Calculated properties

When Sn₂SbTaO₆ (space group Pmm2, No. 25) is calculated with GGA-PBEsol, the formation energy is -1.5 eV per atom.

When In₂GaAlN₄ (space group Pmm2, No. 25) is calculated with optB88-vdW (remark: doubtful: it includes the strain energy of another functional's geometry), the formation energy is -0.3 eV per atom.

We ran PBE+D3(BJ) on CuSbF2I2 (space group P4mm) and found that its formation energy is -1.1 eV per atom.

We ran GGA-PBEsol on Hg₂Zn₅S₆Te (space group R3m, No. 160) and found that its formation energy is -0.5 eV per atom.